DFT results

r²SCAN+rVV10 predicts that PrMnO4 (space group P21/c) has a crystal density of 5.45 g cm⁻³ and an energy above the convex hull of competing phases of -37 meV/atom. r²SCANh gives orthorhombic TiGeO$_{4}$ (space group Cmmm, orthorhombic) a computed electronic band gap of 2.64 eV. DFT-r2SCAN predicts that orthorhombic NbSbO$_{4}$ (space group Pbcn, orthorhombic) has a magnetic moment per atom of 0.00 Bohr magnetons per atom. the study of adsorption in HSE06 (starting from r²SCAN's structures) gives the (111) surface of Y2Al3Si (space group Pmm2) a chlorine adsorption energy calculated with the HSE06 hybrid functional of -2.03 eV.